DFT results

compound; symmetry; system; functional; remark; result
AuSbSe2; C2/m, No. 12; -; MACE-MPA-0 (machine-learned potential); doubtful: it relaxed to a cell whose proportions differ from the given one's by over 8%; average volume per atom 25 A^3/atom
KAgH2O2; Amm2; -; DFT-PBE; -; "crystal density 3.656 g cm⁻³; average nearest-neighbor distance 1.517 Å; unit-cell parameter a 3.570 Å; length of lattice vector b 3.598 Å; unit-cell parameter c 12.80 Å; average distance from the Ag site to its first coordination shell 2.506 Å"
GaAl2N3; P3m1, No. 156; +3% biaxial strain parallel to (0001); DFT-PBE; -; "strain energy per atom 26.18 meV atom⁻¹; average in-plane normal stress (+ tensile, − compressive) 12.16 GPa"
TiGa3; Pm-3m, No. 221; with the lattice vectors of ScGa3; DFT-PBEsol; without LO-TO splitting; highest phonon wavenumber at q = 0 (without LO–TO splitting) 207 1/cm
TaVMoSi6; P2, No. 3; -2.4% biaxial strain parallel to (001); DFT-PBEsol; -; mean density of states in a window of roughly ±0.2 eV centred on EF 0.351 states/eV per atom
B4 magnesium oxide; -; uniaxial ε_[11-20] = +1.6%, ε⊥ = 0; DFT (LDA); -; "strain energy per atom 1.883 meV atom⁻¹; tension-positive uniaxial stress 3.160 GPa"
GeAs2S2Te2; I-4m2, No. 119; -; DFT-PBE; -; "crystal density 5.364 g cm⁻³; average nearest-neighbor distance 2.700 Å; unit-cell parameter a 5.670 Å; unit-cell parameter c 10.43 Å; average As-site bond length (6 nearest neighbors) 2.805 Å"
Ga2Al2NP3; Pm, No. 6; -; PET-OMAD-S (machine-learned potential); -; "modulus of rigidity (Hill average) 48.61 GPa; Hill-averaged Young's modulus 124.0 GPa; Poisson's ratio (Voigt–Reuss–Hill average) 0.275; empirically estimated Vickers hardness 7.340 GPa; vL (polycrystal) 6.685 km/s; polycrystalline transverse sound velocity 3.723 km/s"
Li2TiTeO6; Pmm2, No. 25; -; CHGNet 0.3.0 (machine-learned potential); -; B0 92 GPa
SnCSi2O8; Pm; -; MACE-MPA-0 (machine-learned potential); -; average volume per atom 12 A^3/atom
Tl2MnF4; P4122; -; PBE+U; -; "unit-cell parameter a 7.715 Å; unit-cell parameter c 9.737 Å"
L10 CoPt; P4/mmm; no spin; DFT-PBE; -; "mean density of states in a window of roughly ±0.4 eV centred on EF 2.204 states/eV per atom; Drude ħω_p (rms average over x, y and z) 7.615 eV; in-plane Drude plasma frequency 7.683 eV; intraband plasma energy for polarisation parallel to the c axis 7.478 eV; product of resistivity and electron mean free path, averaged over directions 2.984 10⁻¹⁶ Ω m²; (ρλ)_ab 2.931 10⁻¹⁶ Ω m²"